Computed values

C5Si3Ti2 (R3m, no. 160), neutral Ti vacancy (site 1 of 2), 40-site supercell; DFT-PBE; calculated ε(lowest unoccupied) − ε(highest occupied) 0.302 eV
CuPt-ordered GaInSb2, Ga-site Sn, -1.5% biaxial strain in the (0001) plane (cubic {111}), 1 in 7 substituted; PBE+D3(BJ); calculated ε(lowest unoccupied) − ε(highest occupied) 0.000 eV
Ge2SiSn (Pmm2, no. 25), Si-site P, 25% P substitution; DFT-r2SCAN; calculated ε(lowest unoccupied) − ε(highest occupied) 0.000 eV
Al4AsP3 (R3m, no. 160), As-site Sn, substitution level 1/4; DFT-PBE; calculated ε(lowest unoccupied) − ε(highest occupied) 0.000 eV
AsBrSb4Te4, neutral Sb vacancy (site 4 of 4) in a sheet, 20-site supercell; DFT-PBE; calculated ε(lowest unoccupied) − ε(highest occupied) 0.000 eV
GaS6Ti2Tl (Pmm2, no. 25), S-site As (4-fold site), 8.33% As substitution; MS2; calculated ε(lowest unoccupied) − ε(highest occupied) 0.000 eV
Bi2O7Ru2 (I41/amd, no. 141), neutral Bi on the Ru site, 44-site supercell; DFT (LDA); calculated ε(lowest unoccupied) − ε(highest occupied) 0.000 eV
Ga3Ru (P42/mnm, no. 136), Ga-site Pb (3-fold site), 4.17% Pb substitution; DFT-PBE; calculated ε(lowest unoccupied) − ε(highest occupied) 0.000 eV
Cs2ReCl6 (Fm-3m), Se substituting for Cl, 1 in 24; DFT-HSE06; calculated ε(lowest unoccupied) − ε(highest occupied) 1.065 eV; net spin magnetisation per cell 11 μB; maximum local spin moment 2.598 μB
HfPdSi (Pnma, no. 62), Si-site Ga, substitution level 1/8; DFT-PBEsol; calculated ε(lowest unoccupied) − ε(highest occupied) 0.000 eV
SrInSn (P63/mmc), Hg substituting for In, 8.33% Hg; DFT-PBEsol; calculated ε(lowest unoccupied) − ε(highest occupied) 0.000 eV
In2Ga2S2TeSe (P31m), neutral Te-on-In antisite (next to 1 In, 2 Se and 1 Te), 24-atom cell; PBE+D3(BJ); calculated ε(lowest unoccupied) − ε(highest occupied) 0.000 eV
SnSi2Ge3 (I-4m2), neutral Si vacancy, under +1% of biaxial strain in the (001) plane, 54-atom cell; DFT-PBEsol; calculated ε(lowest unoccupied) − ε(highest occupied) 0.000 eV
BiGeSbTe4 (R3m, no. 160), neutral Te vacancy (next to 3 Ge and 3 Sb), 28-site supercell; HSE06@PBE (remark: doubtful: the step to a band edge, which was taken from another method's bands, may not hold here); calculated ε(lowest unoccupied) − ε(highest occupied) 0.088 eV
HfPtSe6Sn (P3m1, no. 156); DFT-PBEsol; calculated ε(lowest unoccupied) − ε(highest occupied) 0.000 eV
CdO6Zn5 (P3m1, no. 156), Zn-site In (site 2 of 5), 6.67% In substitution; PBE+D3(BJ); calculated ε(lowest unoccupied) − ε(highest occupied) 0.000 eV